DFT (r2SCAN) gives O₅Pd₂TiTl (Cmmm, no. 65) a net magnetic moment of 0.0 μB/atom.